DFT results

| Compound | Space group | Theory | Average bond length from Hf to its 2 closest atoms [Å] |
|---|---|---|---|
| Ba2Mg3Hf2Co2 | P2/m | DFT (PBE) | 2.483 |
| Sc3Hf2ZrFeTe2 | Amm2, #38 | DFT (PBE) | 2.571 |